First-principles data

Crystal, System, Functional, Remark, Result
amorphous In-Ga mixed oxide with a molar In-to-Ga ratio of 1:1, "In atom (bonded to 6 O at 2.05 to 2.43 Å) (the lower in coupling of 2 such), undefected host, quenched structure no. 7", HSE06 on r2SCAN geometries, "such values missed their lab check, which had only other elements; a learned potential made the glass", quadrupole coupling C_Q of ¹¹⁵In -399 MHz
underdense amorphous InGaZnO4 of density 4.75 g/cm³, "In atom (with a share of the trapped electrons; neighbours O at 2.07, 2.30 and 2.31 Å; nearest metal In at 2.80 Å; 1.41 Å from the defect) at an O vacancy with one H 3.0 Å away (charge -1; as H on metal; the missing O was bonded to 2 In and 1 Zn; the metals nearest to the vacant site are In at 1.4 Å, In at 2.4 Å, Zn at 2.6 Å, Ga at 3.1 Å and In at 3.7 Å)", HSE06 on r2SCAN geometries, "such values missed their lab check, which had only other elements; a learned potential made the glass; metals trap two of the electrons, and in HSE06 such forms are almost never as stable as charge +1", quadrupole coupling C_Q of ¹¹⁵In -429 MHz; field-gradient asymmetry η 0.15
amorphous In-Zn mixed oxide with a molar In-to-Zn ratio of 5:1, "In atom (bonded to 6 O; 3.68 Å from the defect) at interstitial H (charge -1; as H on metal; nearest metals Zn at 1.7 Å, In at 2.0 Å, Zn at 2.5 Å, Zn at 3.2 Å and In at 3.3 Å)", LAK on r2SCAN geometries, "such values missed their lab check, which had only other elements; a learned potential made the glass; usually not the lowest form at this charge; the sign means little, as η is near 1", quadrupole coupling C_Q of ¹¹⁵In 157 MHz
amorphous In-Zn oxide (In:Zn = 2:1), "In atom (bonded to 5 O and 1 H; to 5 O without the defect; 2.07 Å from the defect) at interstitial H (charge -1; as H on metal; nearest metals Zn at 1.7 Å, In at 2.1 Å, In at 3.0 Å, Zn at 3.3 Å and In at 3.9 Å)", r2SCAN, "such values missed their lab check, which had only other elements; a learned potential made the glass; usually not the lowest form at this charge", quadrupole coupling C_Q of ¹¹⁵In 113 MHz; field-gradient asymmetry η 0.22
a-InGaZnO (In:Ga:Zn = 4:1:1), "In atom (bonded to 5 O and 1 H; to 6 O without the defect; 1.93 Å from the defect) at an O vacancy holding two H (charge 0; as two H on metals; the missing O was bonded to 3 In and 1 Zn; nearest metals In at 2.2 Å, Zn at 2.2 Å, In at 2.3 Å, In at 2.5 Å and Ga at 3.2 Å)", r2SCAN, "such values missed their lab check, which had only other elements; a learned potential made the glass", quadrupole coupling C_Q of ¹¹⁵In 64 MHz; field-gradient asymmetry η 0.59
amorphous In-Ga mixed oxide with a molar In-to-Ga ratio of 2:1, "In atom (bonded to 6 O; to 5 O without the defect; 2.61 Å from the defect) at interstitial H (charge -1; as a hydroxyl; nearest metals In at 2.4 Å, In at 2.5 Å, In at 2.5 Å, In at 2.6 Å and Ga at 3.0 Å)", HSE06 on r2SCAN geometries, "such values missed their lab check, which had only other elements; a learned potential made the glass; metals trap two of the electrons, and in HSE06 such forms are almost never as stable as charge +1; includes a lasting rearrangement of the glass", quadrupole coupling C_Q of ¹¹⁵In -227 MHz
amorphous In-Ga mixed oxide with a molar In-to-Ga ratio of 3:1, "In atom (bonded to 5 O at 2.07 to 2.18 Å), undefected host, quenched structure no. 8", HSE06 on r2SCAN geometries, "such values missed their lab check, which had only other elements; a learned potential made the glass", quadrupole coupling C_Q of ¹¹⁵In -197 MHz
non-crystalline In2O3, "In atom (bonded to 6 O; 3.95 Å from the defect) at an O vacancy (charge +2; the missing O was bonded to 3 In; nearest metals In at 2.1 Å, In at 2.2 Å, In at 2.5 Å, In at 3.4 Å and In at 3.8 Å)", r2SCAN, "such values missed their lab check, which had only other elements; a learned potential made the glass", quadrupole coupling C_Q of ¹¹⁵In 162 MHz; field-gradient asymmetry η 0.88
amorphous In-Zn mixed oxide with a molar In-to-Zn ratio of 1:3, "In atom (bonded to 5 O; 3.80 Å from the defect) at interstitial H (charge -1; as H on metal; nearest metals Zn at 1.7 Å, In at 1.9 Å, Zn at 2.2 Å, In at 2.5 Å and Zn at 2.9 Å)", r2SCAN, "such values missed their lab check, which had only other elements; a learned potential made the glass; usually not the lowest form at this charge", quadrupole coupling C_Q of ¹¹⁵In 249 MHz; field-gradient asymmetry η 0.52
a-InGaZnO (In:Ga:Zn = 1:1:2), "In atom (bonded to 6 O at 2.13 to 2.42 Å), undefected host, quenched structure no. 7", HSE06 on r2SCAN geometries, "such values missed their lab check, which had only other elements; a learned potential made the glass", quadrupole coupling C_Q of ¹¹⁵In 155 MHz
amorphous In-Zn mixed oxide with a molar In-to-Zn ratio of 1:1, "In atom (bonded to 5 O; 2.74 Å from the defect) at interstitial H (charge +1; as a hydroxyl; nearest metals In at 2.4 Å, Zn at 2.4 Å, In at 2.7 Å, Zn at 2.7 Å and In at 2.7 Å)", HSE06 on r2SCAN geometries, "such values missed their lab check, which had only other elements; a learned potential made the glass", quadrupole coupling C_Q of ¹¹⁵In 212 MHz
amorphous In-Ga mixed oxide with a molar In-to-Ga ratio of 1:2, "In atom (bonded to 6 O; 3.63 Å from the defect) at an O vacancy (charge 0; the missing O was bonded to 1 In and 2 Ga; nearest metals Ga at 1.2 Å, In at 2.2 Å, Ga at 2.6 Å, Ga at 2.8 Å and Ga at 3.5 Å)", LAK on r2SCAN geometries, "such values missed their lab check, which had only other elements; a learned potential made the glass; the sign means little, as η is near 1", quadrupole coupling C_Q of ¹¹⁵In 190 MHz
amorphous In-Ga-Zn oxide (In:Ga:Zn = 3:2:1), "In atom (with a share of the trapped electrons; neighbours O at 2.22, 2.23, 2.27, 2.43 and 2.58 Å; nearest metal Ga at 2.88 Å; 1.66 Å from the defect) at an O vacancy (charge 0; the missing O was bonded to 1 In and 2 Ga; nearest metals In at 1.7 Å, Ga at 1.8 Å, Ga at 2.6 Å, Ga at 3.1 Å and In at 3.8 Å)", r2SCAN, "such values missed their lab check, which had only other elements; a learned potential made the glass", quadrupole coupling C_Q of ¹¹⁵In 96 MHz; field-gradient asymmetry η 0.60
a-InGaZnO (In:Ga:Zn = 3:1:1), "In atom (bonded to 5 O and 1 H; to 6 O without the defect; 2.10 Å from the defect) at an O vacancy holding one H (charge -1; as H on metal; the missing O was bonded to 2 In and 2 Zn; nearest metals Zn at 1.8 Å, Zn at 1.9 Å, In at 2.1 Å, In at 2.6 Å and Zn at 3.7 Å)", r2SCAN, "such values missed their lab check, which had only other elements; a learned potential made the glass; it may ionize in a larger cell; metals trap two of the electrons, and in HSE06 such forms are almost never as stable as charge +1", quadrupole coupling C_Q of ¹¹⁵In -180 MHz; field-gradient asymmetry η 0.65
a-InGaZnO (In:Ga:Zn = 10:1:1), "In atom (bonded to 5 O; 2.48 Å from the defect) at an O vacancy holding one H (charge -1; as H on metal; the missing O was bonded to 4 In; nearest metals In at 2.0 Å, In at 2.0 Å, In at 2.5 Å, In at 2.5 Å and Zn at 3.4 Å)", r2SCAN, "such values missed their lab check, which had only other elements; a learned potential made the glass; it may ionize in a larger cell; metals trap two of the electrons, and in HSE06 such forms are almost never as stable as charge +1", quadrupole coupling C_Q of ¹¹⁵In -354 MHz; field-gradient asymmetry η 0.31
a-InGaZnO (In:Ga:Zn = 2:3:1), "In atom (bonded to 6 O at 2.05 to 2.37 Å), undefected host, quenched structure no. 6", HSE06 on r2SCAN geometries, "such values missed their lab check, which had only other elements; a learned potential made the glass", quadrupole coupling C_Q of ¹¹⁵In -312 MHz